DFT results

HSE06 ΔSCF on r2SCAN+rVV10 geometries run on hydroxyl-covered monoclinic ZrO2(-111) with a bridging OH density of 4.5 × 10¹⁴ cm⁻², surface Zr atom (bonded to 6 O, and to C of the adsorbate; 1.2 Å below the adsorbate-free surface's top heavy atom) beside intact adsorbed 1,3-dimethylimidazol-2-ylidene, surface coverage 0.75 nm⁻² (remark: its lab check passed, but had no case like this; a bond of the surface opens; less sure for a transition metal in a compound) finished: Zr 3d5/2 CLS relative to the substrate component = 0.13 eV